Simulation summary

1. InGaZnO4 (amorphous, quench rate = 270 K/ps), Zn atom (bonded to 4 O; 1.67 Å from the defect) at an O vacancy (charge 0; the missing O was bonded to 1 In, 1 Ga and 2 Zn; nearest metals Zn at 1.7 Å, Zn at 1.7 Å, Ga at 1.7 Å, In at 2.4 Å and In at 3.4 Å): r2SCAN (remark: such values missed their lab check; a learned potential made the glass; includes a lasting rearrangement of the glass) quadrupole coupling C_Q of ⁶⁷Zn -20.9 MHz, field-gradient asymmetry η 0.45